rev-vdW-DF2 gives the reaction cyclo[CH(O)CHCHCH2CHCH]* + O* → cyclo[CH(O)CHCHCHCHCH]* + OH* on Rh(100) a C–H distance in the transition state, breaking bond of 1.33 angstrom, a length of the forming H-O bond in the transition state of 1.21 angstrom, a TS imaginary mode frequency with a frozen slab (absolute value) of 1196 cm^-1, a q_Bader(ads) at the TS of -1.10 e and a ZPE difference between transition state and initial state of -0.12 eV. rev-vdW-DF2 gives the CH3CH(CH3)OH* → CH3C(CH3)OH* + H* step on the (0001) facet of Ru precovered with 1.3 COD per nm² (1.59 nm² cell, cod: 1,5-cyclooctadiene) a C–H distance in the transition state, breaking bond of 1.47 angstrom, a TS imaginary mode frequency with a frozen slab (absolute value) of 825 cm^-1, a q_Bader(ads) at the TS of -0.15 e and a ZPE difference between transition state and initial state of -0.17 eV. rev-vdW-DF2 gives the dissociation of adsorbed CH3CH2OH into adsorbed CH3CHOH and H on Mo(110) at an EtCp precoverage of 2.3 nm⁻² (periodic surface cell of 1.75 square nanometres) a C–H distance in the transition state, breaking bond of 1.50 angstrom, a TS imaginary mode frequency with a frozen slab (absolute value) of 1061 cm^-1, a q_Bader(ads) at the TS of -0.42 e and a ZPE difference between transition state and initial state of -0.16 eV.